Computed values

We ran B2GP-PLYP-D3(BJ)//ωB97X-D3(BJ) on the gas-phase DI channel e⁻ + WOF → 2e⁻ + WF⁺ + O (remark: not checked against measurements) and found that its thermochemical threshold energy at 0 K is 15.89 eV.
When atomic silicon overlayer on the molybdenum (321) surface (periodic surface cell of 1.11 square nanometres) is calculated with rev-vdW-DF2, the mean formation energy per adsorbate (13.5 per nm², against SiH4(g) and H2(g)) is -1.09 eV and the mean formation energy per adsorbate (16.2 per nm², against SiH4(g) and H2(g)) is -0.95 eV.
We ran transition-state theory on r²SCAN+rVV10 on (cyclopentadienyl)tris(dimethylamido)hafnium adsorbed on Cu2O(100) with 5.6×10¹⁴ cm⁻² bridging OH (copper native oxide model) (lateral cell area 1.43 nm², under 10 Pa of gas) (remark: not checked against measurements) and found that its log10 of the equilibrium fractional coverage by the intact molecule, ignoring reactions (250 °C) is -4.5.
When the reaction [C4H12NSi]* + Ru(cymene)(chd) → [C4H12NSi]Ru(cymene)* + chd (Ru(cymene)(chd) = (1,3-cyclohexadiene)(p-cymene)ruthenium) at a full inhibitor layer of bis(dimethylamino)dimethylsilane (bound by SiMe2(NMe2)2 + H* → SiC4H12N* + C2H7N; 2.1 per nm²), less one molecule per cell, on amorphous SiO2 with 4.1×10¹⁴ OH/cm² (lateral cell area 1.45 nm², under 10 Pa of gas) is calculated with transition-state theory on HSE06-D3(BJ)//r²SCAN+rVV10 (remark: not checked against measurements; from a constrained structure, not a true saddle; one patch of a glass that a learned potential made; the reference layer relaxed to a lower form; the slab has a lower form; the true top may be higher; with estimated vibrations), the log10 of the rate constant of the reaction from the adsorbed state in s⁻¹ (250 °C) is -16.1.